Compound & Space group & System & Theory & SOC-included HSE06 gap of the input bands [eV] \\
\hline
BaBAsO5 & P3121 & - & r²SCAN's bands fitted to HSE06's (with spin-orbit coupling) & 5.87 \\
RbZn(SO4)Cl & P21/c & - & r²SCAN's bands fitted to HSE06's (with spin-orbit coupling) & 6.54 \\
Ga$_{2}$AlN$_{3}$ & Cmc2$_{1}$, no. 36 & temperature: 600, bands: hse06, carriers: holes, doping: 19 & r²SCAN's bands fitted to HSE06's (with spin-orbit coupling) & 4.02 \\
cerussite (PbCO$_{3}$) & - & - & r²SCAN's bands fitted to HSE06's (with spin-orbit coupling) & 4.49 \\